[r2SCAN] orthorhombic LaRuIn₄ (space group Pmma): La 5d PDOS at EF (states/eV/La atom) = 0.41, La 4f PDOS at EF (states/eV/La atom) = 0.083, Ru 4d PDOS at EF (states/eV/Ru atom) = 0.63, In 5s PDOS at EF (states/eV/In atom) = 0.025, In 5p PDOS at EF (states/eV/In atom) = 0.25
[r2SCAN] hexagonal Zr₆CrAs₂ (space group P6̄2m) (remark: metallic, and in good metals electrons carry most of the heat): bulk modulus divided by modulus of rigidity = 1.76, compressional wave velocity = 5.24 km/s, transverse speed of sound = 2.98 km/s, average speed of sound = 3.31 km/s, Debye temperature = 363 K, minimum lattice thermal conductivity κ_min = 0.85 W/mK
[r2SCAN+rVV10] Ba6PtAs2 (space group C2/m): C44 = 5.6 GPa, C55 = 9.7 GPa, C66 = 6.1 GPa, C15 = 1.4 GPa, C25 = 2.5 GPa, C35 = 4.2 GPa
[r2SCAN] InS (space group R-3m): Bader partial charge averaged over In sites = 1.05 e, Bader partial charge averaged over S sites = -1.05 e